Simulation summary

When an O atom (bonded to 2 In and 1 Ga; 2.88 Å from the defect) at an O vacancy with one H 3.5 Å away (charge -1; as H on metal; the missing O was bonded to 3 In and 1 Ga; the metals nearest to the vacant site are In at 1.6 Å, In at 1.8 Å, In at 2.2 Å, Zn at 3.5 Å and Ga at 3.6 Å) in a-InGaZnO₄ is calculated with HSE06 on r2SCAN geometries (remark: such values missed their lab check; a learned potential made the glass; metals trap two of the electrons, and in HSE06 such forms are almost never as stable as charge +1), the quadrupole coupling C_Q of ¹⁷O is 4.34 MHz.

We ran r2SCAN+rVV10 on a bilayer of HfSSe (Se-Hf-S from the bottom) on HfSSe (S-Hf-Se from the bottom) sliding from AbC AcB to AbC BaC stacking (bottom-up stacking notation, uppercase anions) (remark: this method missed its lab check) and found that its width of a shear domain wall (Frenkel-Kontorova model) is 4.71 nm.

When Cr on Al's site in wurtzite AlN (P63mc) (charge +2, spin 1/2, about Cs symmetry, nucleus: N with 1 Cr at 1.81 Å and 3 Al at 1.97 to 1.98 Å, 1.81 Å from the atom with the most spin) is calculated with r2SCAN on HSE06 geometries, the quadrupole coupling eQVzz/h of ¹⁴N is -0.98 MHz and the net spin on the atom (in its Voronoi cell) is -0.005 electrons.

When the gas-phase dissociation Sn(MeCp)2 → Sn(MeCp) + MeCp is calculated with r2SCAN-D4//ωB97X-D3(BJ) (remark: not checked against measurements), the bond dissociation energy at 0 K is 2.51 eV.

We ran PBEsol ΔSCF on r2SCAN+rVV10 geometries on a surface Ta atom (bonded to H and 10 Ta, and to N of the adsorbate; 0.1 Å above the adsorbate-free surface's top heavy atom) beside reacted SiMe2(NMe2)2 (split into C4H12NSi (on Ta), C2H5N (on Ta) and H (on Ta)) on clean Ta(110) (at a coverage of 0.81/nm²) (remark: its lab check passed, but had no case like this; other products may be lower) and found that its core-level Ta 4f7/2 binding energy (from the Fermi level, calibrated to one measured line) is 22.17 eV and its core-level Ta 4f7/2 binding-energy shift (relative to the substrate's own line) is 0.61 eV.

We ran HSE06-D3(BJ)//r2SCAN+rVV10 with a ωB97M-V cluster correction on the etch step (*Ge)GeH3 + H(g) → *Ge• + GeH4(g) (H• breaking the last Ge-Ge back bond) on Ge(111), with one H on each top Ge atom (1.25 nm² cell) (remark: r2SCAN+rVV10 missed its lab check on barriers; no saddle was found; semilocal DFT tends to lower or remove radicals' barriers) and found that its overall barrier (largest rise from any state to a later one, desorption included) is 0.24 eV.

We ran RPBE on r2SCAN geometries on Ag diffusing interstitially in hafnium carbide (Fm3̄m, no. 225) (remark: not checked against measurements) and found that its migration barrier (in all three dimensions) is 2.51 eV, its solution energy at the highest saddle (against bulk Ag) is 10.66 eV, its energy of the true interstitial above the lowest form, where it takes a host atom's site is 1.52 eV and its migration barrier as a true interstitial, never resting on a host atom's site is 1.00 eV.

When the N₂H₄* → 2 NH₂* step on the Rh(111) surface at an EtCp precoverage of 1.9 per nm² (in-plane cell area 1.57 nm²) is calculated with optB88-vdW//rev-vdW-DF2 (remark: the same calculation in rev-vdW-DF2 missed its lab check on clean surfaces' barriers; any barrier to entering the layer is left out), the energy of the transition state relative to the gas-phase reactant is -0.73 eV.

When a surface O atom (bonded to 2 Ga, and to Ga of the adsorbate; 1.8 Å below the adsorbate-free surface's top heavy atom) beside the adsorbed product of the step O-GaMe2* + H2O → O-GaMe(OH)* + CH4 (earlier: GaMe3 binds at O-H and loses Me as CH4) on hydroxylated β-Ga₂O₃(010) (5.8 terminal OH/nm², 5.8 bridging OH/nm²) (at a coverage of 0.73/nm²) is calculated with HSE06 ΔSCF on r2SCAN+rVV10 geometries (remark: its lab check passed, but had no case like this; the product may have lower forms), the core-level O 1s binding energy (from the vacuum level of the adsorbate-free surface, calibrated to one measured line) is 536.08 eV and the core-level O 1s binding-energy shift (relative to the substrate's own line) is 0.33 eV.

When Sb-doped 2H-MoTe₂ (P63/mmc) with 1% of Te sites substituted (2.6×10²⁰ cm⁻³) (layered bulk, neutral dopants in a periodic supercell, undoped r2SCAN+rVV10 lattice parameters, without SOC) is calculated with LAK on r2SCAN+rVV10 geometries (remark: the same calculation in HSE06 missed its lab check), the calculated change in the band gap (undoped host with as many holes in jellium) is 0.000 eV.

We ran LAK on r2SCAN geometries on an O atom (neighbours Zn at 1.97 Å (which has 4 O), Zn at 1.98 Å (4 O), Zn at 1.99 Å (5 O), In at 2.20 Å (5 O); 2.56 Å from the defect) at interstitial H (charge -1; as H on metal; nearest metals Zn at 1.8 Å, In at 1.9 Å, In at 2.3 Å, Zn at 2.8 Å and Zn at 3.2 Å) in amorphous indium zinc oxide with an atomic In:Zn ratio of 1:2 (remark: such values missed their lab check; a learned potential made the glass; usually not the lowest form at this charge; includes a lasting rearrangement of the glass) and found that its quadrupole coupling C_Q of ¹⁷O is -1.84 MHz and its field-gradient asymmetry η is 0.80.

When one HCl molecule on free-standing monolayer h-BN with a triangular 16-atom hole (ten B and six N) whose 12 rim atoms are replaced by O (the relaxed defect's two sides differ, and one is called the upper, at the transition state for passing through) is calculated with r2SCAN+rVV10, the widening of the opening (mean in-plane move of the nearest atoms away from the guest) is 0.00 Å, the largest displacement of an atom of the sheet is 0.02 Å, the deformation energy of the sheet is 0.01 eV and the net spin moment is 0.00 μB.

When a Ga atom (bonded to 5 O; to 4 O without the defect; 3.84 Å from the defect) at an O vacancy with one H 3.5 Å away (charge -1; as H on metal; the missing O was bonded to 1 In and 2 Ga; the metals nearest to the vacant site are In at 1.5 Å, Ga at 1.7 Å, In at 2.6 Å, Ga at 2.9 Å and Ga at 3.2 Å) in amorphous 1:2:1 indium-gallium-zinc oxide is calculated with HSE06 on r2SCAN geometries (remark: such values missed their lab check; a learned potential made the glass; metals trap two of the electrons, and in HSE06 such forms are almost never as stable as charge +1; the sign means little, as η is near 1), the quadrupole coupling C_Q of ⁷¹Ga is -11.9 MHz.

We ran HSE06 on V_As–Si_Ga in zinc-blende gallium arsenide (charge +1, spin 1/2, about Cs symmetry, nucleus: Ga with 3 As at 2.49 to 2.59 Å, 3.73 Å from the atom with the most spin, mean of 2 alike) (remark: this charge is never the stable one; the isotropic part lacks core polarization) and found that its isotropic ⁶⁹Ga hyperfine coupling a is 267 MHz and its axial ⁶⁹Ga hyperfine coupling b (A∥ = a + 2b) is 9.25 MHz.

We ran HSE06 on Ti on Hf's site next to interstitial Li in monoclinic HfO2 (P21/c) (charge -1, spin 1, about C1 symmetry, nucleus: O with 2 Hf at 2.00 to 2.08 Å, 1 Li at 2.07 Å and 1 Ti at 2.19 Å, 2.19 Å from the atom with the most spin) and found that its isotropic ¹⁷O hyperfine coupling a is 2.36 MHz, its axial ¹⁷O hyperfine coupling b (A∥ = a + 2b) is -0.73 MHz, its quadrupole coupling eQVzz/h of ¹⁷O is -0.70 MHz, its field-gradient asymmetry η is 0.79, its net spin on the atom (in its Voronoi cell) is 0.032 electrons and its net s spin on the atom (in its PAW sphere) is -0.001 electrons.

When the etch step (*Si)(*SiH)2Si• + HF(g) → (*Si)(*SiH)2SiF + H(g) (the dangling bond taking F from HF) on hydrogen-terminated silicon (110) with one Si-H bond per top-layer atom (simulation cell of 1.25 nm²) is calculated with HSE06-D3(BJ)//r2SCAN+rVV10 (remark: its k-points omit Γ, so the gap may be too wide), the calculated gap of the thin slab with its surface states (before the step) is 1.57 eV, the highest occupied level of the slab (before the step, relative to vacuum) is -5.28 eV, the lowest unoccupied level of the slab (before the step, relative to vacuum) is -3.71 eV, the calculated gap of the thin slab with its surface states (after the step, with any gaseous product gone) is 2.51 eV, the highest occupied level of the slab (after the step, with any gaseous product gone, relative to vacuum) is -5.70 eV and the lowest unoccupied level of the slab (after the step, with any gaseous product gone, relative to vacuum) is -3.19 eV.

We ran r2SCAN+rVV10 on the reaction SiH4(g) → SiH3* + H* (dissociative adsorption) at the two atoms of one dimer (bare As and bare As) on clean AlAs(001)-c(4×4)β surface (dimer at the middle position of its block, surface cell of 1.28 nm²) and found that its Si-As distance at the transition state (a bond that the reaction forms) is 2.47 Å, its H-As distance at the transition state (a bond that the reaction forms) is 1.87 Å, its Si-H distance at the transition state (a bond that the reaction breaks) is 1.92 Å and its lower bound on the transition state's imaginary frequency is 457 cm-1.

We ran r2SCAN+rVV10 on a C atom (in C2H6Al; bonded to 3 H and Al; one of 2 alike) of the adsorbed product of the step AlMe3 → AlMe2* + Me* on bare Cu(111) (coverage 1.14 per nm²) (remark: the product may have lower forms) and found that its shortest bond length C-H is 1.09 Å, its longest bond length C-H is 1.10 Å, its bond length C-Al is 1.97 Å and its height above the adsorbate-free surface's top heavy atom is 3.2 Å.

When Si substituting for Cu at the Σ5 (310)[001] symmetric tilt grain boundary in θ-CuAl2 (boundary loaded with 1.1 solute atoms per nm²) is calculated with RPBE (remark: not checked against measurements; may include another fault beside the boundary; the solute's site lies off the boundary plane), the segregation energy from the same sort of site in bulk CuAl2 (negative if bound) (most stable site) is 0.01 eV.

When a parallel-plate capacitor of wurtzite-type Al₀.₆₇Sc₀.₃₃N(0001) with both Mo(110) plates grounded (8 cation planes thick, ordered alloy with zigzag chains of the rarer cation, bcc Mo strained to fit the film, abrupt single-domain model, with 1/3 N removed for each outermost cation at its top interface, polarized away from the top interface) is calculated with RPBE on r2SCAN+rVV10 geometries (remark: the same calculation in HSE06 missed its lab check), the electron barrier (interface that the polarization points away from) is 0.72 eV, the electron barrier (interface that the polarization points toward) is 1.31 eV, the hole barrier (interface that the polarization points away from) is 2.28 eV and the hole barrier (interface that the polarization points toward) is 1.69 eV.

When an O atom (bonded to 1 Ga and 2 Zn; 3.05 Å from the defect) at an O vacancy (charge 0; the missing O was bonded to 1 Ga and 3 Zn; nearest metals Zn at 1.6 Å, Ga at 1.6 Å, Zn at 1.8 Å, Ga at 3.0 Å and Zn at 3.0 Å) in amorphous gallium zinc oxide with an atomic Ga:Zn ratio of 1:1 is calculated with r²SCAN (remark: such values missed their lab check; a learned potential made the glass), the quadrupole coupling C_Q of ¹⁷O is 3.39 MHz and the field-gradient asymmetry η is 0.73.

When an O atom (of a hydroxyl; neighbours In at 2.25 Å (which has 6 O), In at 2.27 Å (6 O), In at 2.28 Å (6 O); H at 0.983 Å; 0.98 Å from the defect) at interstitial H (charge +1; as a hydroxyl; nearest metals In at 2.8 Å, In at 2.9 Å, In at 2.9 Å, In at 3.0 Å and In at 3.0 Å) in amorphous In-Ga-Zn oxide (In:Ga:Zn = 10:1:1) (1 eV broadening, energy scale calibrated to ZnO's measured peak) is calculated with r2SCAN with a full core hole (remark: such values missed their lab check; a learned potential made the glass; includes a lasting rearrangement of the glass), the onset of the O K-edge absorption (where the cross-section reaches 0.25 Mb) is 533.37 eV, the centroid of the O K-edge absorption (over 528 to 548 eV) is 539.42 eV, the peak energy of the O K-edge absorption (1st of 3 peaks) is 534.8 eV, the peak energy of the O K-edge absorption (2nd of 3 peaks) is 537.9 eV and the peak energy of the O K-edge absorption (3rd of 3 peaks) is 543.4 eV.

We ran r2SCAN on HSE06 geometries on Nb on Zr's site next to Y on Zr's site in monoclinic ZrO2 (P21/c) (charge -1, spin 1/2, about C1 symmetry, nucleus: Nb with 7 O at 2.01 to 2.28 Å, part of the defect and with the most spin) (remark: not checked against measurements; the sign means little, as η is near 1) and found that its quadrupole coupling eQVzz/h of ⁹³Nb is -106 MHz.

We ran harmonic transition-state theory on RPBE//rev-vdW-DF2 on CH₃OH* → CH₂OH* + H* on Ir(111) precovered with 7.8 Cl/nm² (in-plane cell area 1.03 nm²) (remark: the layer rearranges into a higher form than its reference, and a lower one may exist; the barrier may be too high, as the path starts above the reactants' lowest state; the search may have missed a lower arrangement of the layer; the reactant is unbound in this method, so this means little) and found that its log10 of the forward rate constant in s⁻¹ (200 °C) is 2.8, its log10 of the forward rate constant in s⁻¹ (300 °C) is 4.7 and its log10 of the forward rate constant in s⁻¹ (400 °C) is 6.0.